Simulation summary

We ran HSE06 on a missing oxygen atom near the interface of o-Hf0.5Zr0.5O2(100) on a-SiO2 (at a depth of 0.3 Å in orthorhombic Hf0.5Zr0.5O2, measured from interface 2) (remark: one site in one model; shallow levels aren't counted; the defect moves or rebonds away from this site; a charge that is stable in HSE06 wasn't tried in r2SCAN) and found that its stable charge with the Fermi level at the VBM of orthorhombic Hf0.5Zr0.5O2 is 2 e and its stable charge with the Fermi level at the CBM of orthorhombic Hf0.5Zr0.5O2 is -2 e.